DFT results

r2SCAN+rVV10 run on chlorinated α-Al₂O₃(0001) (5.1 nm⁻² terminal Cl, 5.1 nm⁻² bridging OH), reaction O-H* + Si2Cl6 → O-Si(SiCl3)Cl2* + HCl (first ligand exchange; SiCl3 = trichlorosilyl), 1.37 nm² cell (remark: not checked against measurements) finished: reactant E_ad (negative for exothermic adsorption) = -0.31 eV, E_rxn (non-interacting reactants to non-interacting products) = 1.94 eV, reaction energy from isolated reactants to adsorbed products (before desorption) = 1.96 eV, E_des of the gas-phase product = -0.02 eV
r2SCAN+rVV10 run on Si(100)-(2×1) slab fully Cl-capped at the dimers, one Cl per dimer atom, etch step (*Si)2(*SiCl)SiCl + Br(g) → Si-Br-Si, with the radical bridging the two atoms whose bond has parted (Br• breaking the Si-Si dimer bond), 1.18 nm² cell (remark: not checked against measurements; without the halogen atom's spin-orbit coupling) finished: binding energy of the reactant on the surface before reaction (negative if bound) = -0.25 eV